{"formula": "the reaction (CH3)2NNH2* → N(CH3)2* + NH2* on Ru(0001) precovered with 4.9 C2H5 per nm²", "case": "1.02 nm² cell", "xc": "harmonic transition-state theory on r²SCAN+rVV10//rev-vdW-DF2", "remark": "the same calculation in rev-vdW-DF2 missed its lab check on clean surfaces' barriers; the layer has a lower arrangement that the search missed; the barrier may be too high, as the path starts above the reactants' lowest state; the search may have missed a lower arrangement of the layer; any barrier to entering the layer is left out; may be too fast, as any rise to the separated fragments isn't counted", "log10 of the reaction probability per collision from the gas (300 °C, if the layer doesn't block it)": -3.2}